DFT results

r2SCAN+rVV10 predicts that CdCo2F6 in Immm, No. 71 has a formation energy of -2.3 eV/atom.